Computed values

- ZnZr$_{5}$Sb$_{3}$ (space group P6$_{3}$/mcm, no. 193): DFT-r2SCAN net magnetization 0.00 μB/atom
- Hf$_{3}$Sr$_{8}$Ge$_{5}$O$_{24}$ (space group I4$_{1}$/a, no. 88): DFT-r2SCAN net magnetization 0.00 μB/atom
- RbTiO2 (space group R-3m): DFT-r2SCAN (remark: the magnetic order is undecided) net magnetization 0.00 μB/atom
- Al$_{2}$S$_{3}$ (space group R3m, no. 160): vdW-DF3-opt2 net magnetization 0.00 μB/atom
- Eu3ClF6 (space group P63/m): DFT-r2SCAN (remark: the magnetic order is undecided) net magnetization 2.00 μB/atom
- ZnBe$_{4}$Ni$_{5}$ (space group R-3m, no. 166): DFT-r2SCAN (remark: the magnetic order is undecided) net magnetization 0.05 μB/atom
- AlMnBO$_{4}$ (space group Pnma, no. 62): r2SCAN+U net magnetization 0.00 μB/atom
- CrWTa$_{5}$C$_{5}$ (space group Cmmm, no. 65): DFT-r2SCAN net magnetization 0.00 μB/atom